Computed values

When tetragonal Ca₂CuAuO₄ in P4/mmm is calculated with HSE, the enthalpy of formation is -1.52 eV/atom.